DFT results

Sr2Ca2Zn2Bi3As [Cm] | PBEsol+D3(BJ) (remark: doubtful: it includes the strain energy of another functional's geometry) | ΔH_mix relative to SrCaZnAs2 (Cmc21) and SrCaZnBi2 (Cmc21) 6.331 meV atom⁻¹
orthorhombic BiZnCaSrAs [Cmc21] | HSE06 hybrid DFT (remark: doubtful: it includes the strain energy of another functional's geometry) | ΔH_mix relative to SrCaZnAs2 (Cmc21) and SrCaZnBi2 (Cmc21) 5.073 meV atom⁻¹